SiFI₃(ads) on CoSi₂(111) with Si termination was studied in detailed balance with unit sticking on optB88-vdW//rev-vdW-DF2 (remark: the same calculation in rev-vdW-DF2 missed its lab check on binding energies), where its log10 of the desorption rate constant in s⁻¹ (200 °C) equals 9.6, its log10 of the desorption rate constant in s⁻¹ (300 °C) equals 10.9 and its log10 of the desorption rate constant in s⁻¹ (400 °C) equals 11.7.
the CH₃NH₂ adsorbate on Mo(321) was studied in detailed balance with unit sticking on optB88-vdW//rev-vdW-DF2 (remark: the same calculation in rev-vdW-DF2 missed its lab check on binding energies), where its log10 of the desorption rate constant in s⁻¹ (200 °C) equals 2.3, its log10 of the desorption rate constant in s⁻¹ (300 °C) equals 4.7 and its log10 of the desorption rate constant in s⁻¹ (400 °C) equals 6.3.
Within detailed balance with unit sticking on r2SCAN+rVV10//rev-vdW-DF2, SiBr₂I₂/t-WSi₂(112) (Si-terminated) (remark: the same calculation in rev-vdW-DF2 missed its lab check on binding energies; an adsorbate has partly split; a pose with a barely broken bond is lower; some starts fell apart, so it may be short-lived) is found to have a log10 of the desorption rate constant in s⁻¹ (200 °C) of 5.6, a log10 of the desorption rate constant in s⁻¹ (300 °C) of 7.4 and a log10 of the desorption rate constant in s⁻¹ (400 °C) of 8.7.
the CF₂O adsorbate on Ir(111) was studied in detailed balance with unit sticking on optB88-vdW//rev-vdW-DF2 (remark: the same calculation in rev-vdW-DF2 missed its lab check on binding energies), where its log10 of the desorption rate constant in s⁻¹ (200 °C) equals 12.6, its log10 of the desorption rate constant in s⁻¹ (300 °C) equals 13.4 and its log10 of the desorption rate constant in s⁻¹ (400 °C) equals 14.0.
Within detailed balance with unit sticking on rev-vdW-DF2, the SiCl₂ adsorbate on Cu(111) (remark: this method missed its lab check on binding energies) is found to have a log10 of the desorption rate constant in s⁻¹ (200 °C) of -2.8, a log10 of the desorption rate constant in s⁻¹ (300 °C) of 0.5 and a log10 of the desorption rate constant in s⁻¹ (400 °C) of 2.7.
CH₄ on Si-terminated MnP-type RhSi(011), axes b < a < c was studied in detailed balance with unit sticking on optB88-vdW//rev-vdW-DF2 (remark: the same calculation in rev-vdW-DF2 missed its lab check on binding energies), where its log10 of the desorption rate constant in s⁻¹ (200 °C) equals 10.8, its log10 of the desorption rate constant in s⁻¹ (300 °C) equals 11.0 and its log10 of the desorption rate constant in s⁻¹ (400 °C) equals 11.1.
the (CH₃)₃CNH₂ adsorbate on Ru(0001) was studied in detailed balance with unit sticking on r2SCAN+rVV10//rev-vdW-DF2 (remark: the same calculation in rev-vdW-DF2 missed its lab check on binding energies), where its log10 of the desorption rate constant in s⁻¹ (200 °C) equals 0.2, its log10 of the desorption rate constant in s⁻¹ (300 °C) equals 3.1 and its log10 of the desorption rate constant in s⁻¹ (400 °C) equals 5.1.
Within detailed balance with unit sticking on r2SCAN+rVV10//rev-vdW-DF2, SiBr₂I₂(ads) on NbSi₂(101̄2) with Si termination (remark: the same calculation in rev-vdW-DF2 missed its lab check on binding energies) is found to have a log10 of the desorption rate constant in s⁻¹ (200 °C) of 10.2, a log10 of the desorption rate constant in s⁻¹ (300 °C) of 11.4 and a log10 of the desorption rate constant in s⁻¹ (400 °C) of 12.2.
Within detailed balance with unit sticking on r2SCAN+rVV10//rev-vdW-DF2, Co(EtCp)2 adsorbed on Co(0001) (remark: the same calculation in rev-vdW-DF2 missed its lab check on binding energies) is found to have a log10 of the desorption rate constant in s⁻¹ (200 °C) of 0.2, a log10 of the desorption rate constant in s⁻¹ (300 °C) of 3.5 and a log10 of the desorption rate constant in s⁻¹ (400 °C) of 5.8.
Pt(CH₂CHCH₂)₂* on Si-terminated PtSi(011) (setting with b < a < c) was studied in detailed balance with unit sticking on r2SCAN+rVV10//rev-vdW-DF2 (remark: the same calculation in rev-vdW-DF2 missed its lab check on binding energies), where its log10 of the desorption rate constant in s⁻¹ (200 °C) equals -28.8, its log10 of the desorption rate constant in s⁻¹ (300 °C) equals -20.7 and its log10 of the desorption rate constant in s⁻¹ (400 °C) equals -15.0.
Within detailed balance with unit sticking on r2SCAN+rVV10//rev-vdW-DF2, AlH(CH₃)₂ adsorbed at the Al-terminated γ-TiAl(110) surface (remark: the same calculation in rev-vdW-DF2 missed its lab check on binding energies; the slab's lower magnetic state isn't used) is found to have a log10 of the desorption rate constant in s⁻¹ (200 °C) of -0.8, a log10 of the desorption rate constant in s⁻¹ (300 °C) of 2.4 and a log10 of the desorption rate constant in s⁻¹ (400 °C) of 4.6.
SiBr₃I adsorbed on Si-terminated TiSi₂(111) (Strukturbericht C54) was studied in detailed balance with unit sticking on r2SCAN+rVV10//rev-vdW-DF2 (remark: the same calculation in rev-vdW-DF2 missed its lab check on binding energies), where its log10 of the desorption rate constant in s⁻¹ (200 °C) equals 12.4, its log10 of the desorption rate constant in s⁻¹ (300 °C) equals 13.1 and its log10 of the desorption rate constant in s⁻¹ (400 °C) equals 13.6.
surface-bound MoCl₅ on (001)-oriented, Mo/N-terminated beta-phase Mo₂N was studied in detailed balance with unit sticking on rev-vdW-DF2 (remark: this method missed its lab check on binding energies), where its log10 of the desorption rate constant in s⁻¹ (200 °C) equals -51.6, its log10 of the desorption rate constant in s⁻¹ (300 °C) equals -39.3 and its log10 of the desorption rate constant in s⁻¹ (400 °C) equals -30.7.
Within detailed balance with unit sticking on rev-vdW-DF2, Al(iPr-amd)Cl₂ on the Al/Co-terminated CoAl(110) surface (iPr-amd: N,N'-diisopropylacetamidinate) (remark: this method missed its lab check on binding energies; the program warned about an electronic state) is found to have a log10 of the desorption rate constant in s⁻¹ (200 °C) of 3.5, a log10 of the desorption rate constant in s⁻¹ (300 °C) of 6.5 and a log10 of the desorption rate constant in s⁻¹ (400 °C) of 8.5.
SiH3I adsorbed on Co/Si-terminated CoSi(100) was studied in detailed balance with unit sticking on RPBE//rev-vdW-DF2 (remark: the same calculation in rev-vdW-DF2 missed its lab check on binding energies; some starts fell apart, so it may be short-lived), where its log10 of the desorption rate constant in s⁻¹ (200 °C) equals 5.4, its log10 of the desorption rate constant in s⁻¹ (300 °C) equals 7.3 and its log10 of the desorption rate constant in s⁻¹ (400 °C) equals 8.7.
CH3NCH2 adsorbed on Al/Ir-terminated IrAl(110) was studied in detailed balance with unit sticking on RPBE//rev-vdW-DF2 (remark: the same calculation in rev-vdW-DF2 missed its lab check on binding energies), where its log10 of the desorption rate constant in s⁻¹ (200 °C) equals 12.2, its log10 of the desorption rate constant in s⁻¹ (300 °C) equals 13.2 and its log10 of the desorption rate constant in s⁻¹ (400 °C) equals 13.9.